DFT results

formula  symmetry  system  theory  remark  result
Ta  No. 229  in shear on (123) along [-1-11], other stresses relaxed  PBEsol  past the first instability in r2SCAN  true shear stress (at 17.5% shear strain) 6.92 GPa; true shear stress (at 21% shear strain) 7.10 GPa; true shear stress (at 22.8% shear strain) 6.91 GPa; true shear stress (at 24.5% shear strain) 6.39 GPa
gas-phase ligand exchange Cu(acac)2 + Al(CH3)3 → Cu(acac)(CH3) + Al(acac)(CH3)2  -  acac: acetylacetonate  transition-state theory with Eckart tunneling on PBE0-D3(BJ)//ωB97X-D3(BJ)  not checked against measurements; overstated, as the saddle lies below the reactants  log10 of the rate constant in cm³ molecule⁻¹ s⁻¹ (100 °C, high-pressure limit) -16.8; log10 of the rate constant in cm³ molecule⁻¹ s⁻¹ (200 °C, high-pressure limit) -16.6; log10 of the rate constant in cm³ molecule⁻¹ s⁻¹ (300 °C, high-pressure limit) -16.4; log10 of the rate constant in cm³ molecule⁻¹ s⁻¹ (400 °C, high-pressure limit) -16.2
TiCl4 + Si → TiCl3 + SiCl (all species adsorbed on Si/Ti-terminated Ti5Si3(0001))  -  -  optB88-vdW//rev-vdW-DF2  this method puts whole depositions too far uphill; the program warned about an electronic state  reaction energy (each species adsorbed separately) -0.72 eV
gas-phase reaction Ru(C2H5)Cp(CO)2 + SiH3OH → Ru(OSiH3)Cp(CO)2 + C2H6  -  second reactant: a molecular model of a lone silanol, in its smallest model; surface modeled: silica  transition-state theory with Eckart tunneling on ωB97M-V//ωB97X-D3(BJ)  not checked against measurements  log10 of the reaction probability per collision (100 °C, high-pressure limit) -26.5; log10 of the reaction probability per collision (200 °C, high-pressure limit) -22.1; log10 of the reaction probability per collision (300 °C, high-pressure limit) -19.2; log10 of the reaction probability per collision (400 °C, high-pressure limit) -17.2
2H-WS2  P63/mmc  Nb on W's site next to interstitial H, 2H polytype, at the measured lattice, charge 0, atom: S with 2 W at 2.41 Å and 1 Nb at 2.43 Å, 2.4 Å from the defect  r2SCAN ΔSCF  such values missed their lab check, which had only other elements  core-level S 2p binding-energy shift (relative to the perfect crystal) -0.28 eV; initial-state part of the S 2p shift (relative to the perfect crystal) -0.27 eV; final-state (screening) part of the S 2p shift (relative to the perfect crystal) -0.01 eV
Mo atom inserted into amorphous Y2O3  -  charge +4, mean over cells' lowest sites  r2SCAN  a learned potential made the glass  Bader charge of Mo 2.15 e; net spin moment 2 μB
O vacancy with added 2 H near the interface of amorphous Al2O3 on SnO(001)  -  2.7 Å into the SnO from interface 1  HISS  one site in one model; includes a wider rearrangement of the stack; the passivant doesn't stay bonded at the defect; not checked against measurements  binding energy (positive if bound) relative to 2 free H atoms (charge +1 before and after) 4.40 eV
a single Al adatom on Cu(110) under 3% of biaxial compression  -  -  transition-state theory on RPBE with r2SCAN+rVV10's prefactor  not checked against measurements; the adatom is metastable, as it's lower once it enters or rearranges the surface  rate per path of hopping in the second easiest direction (25 °C) 6.5e-06 s⁻¹; rate per path of hopping in the second easiest direction (100 °C) 0.027 s⁻¹; rate per path of hopping in the second easiest direction (250 °C) 380 s⁻¹; rate per path of hopping in the second easiest direction (400 °C) 74000 s⁻¹
transition state of the gas-phase protolysis Al(CH3CH(CH3)O)(CH3)Cl + HCl → Al(CH3CH(CH3)O)Cl2 + CH4  -  singlet path  ωB97X-D3(BJ)  -  magnitude of the imaginary frequency 820 cm-1; total Hirshfeld charge on the first reactant's atoms -0.07 e
subsurface N interstitial at the Sc-terminated ScSi(010) surface  -  axes c < a < b, 1.7 N atoms/nm², most stable site up to 2.15 Å deep  rev-vdW-DF2  -  height of N above the clean surface's top atoms -2.35 Å; distance from N to the nearest Si 1.73 Å; distance from N to the nearest Sc 2.08 Å; Bader charge of N -1.95 e
monoclinic HfO2  -  pair made of a Si-on-Hf substitution and a Si-on-Hf substitution, net spin 1 μB at charge +1 and 0 μB at charge 0  HSE06  such values missed their lab check  effective phonon energy (charge +1, along the +1/0 configuration coordinate) 28 meV; relaxation energy (charge 0, from the geometry of charge +1) 1.77 eV; Huang Rhys factor (charge 0, from the geometry of charge +1) 50; effective phonon energy (charge 0, along the +1/0 configuration coordinate) 32 meV; emission width at 0 K (electron capture at charge +1) 0.66 eV
monoclinic P21/c HfO2 co-doped with Sr (3.12%) and Nb (6.25%) on the cation sublattice  -  stress-free, one quasi-random Hf29Nb2SrO64 cell  r2SCAN+rVV10  -  effective coordination number of Nb 6.6; mean bond length of Nb 2.047 Å; effective coordination number of Hf 6.7; mean bond length of Hf 2.126 Å; effective coordination number of Sr 6.8; mean bond length of Sr 2.364 Å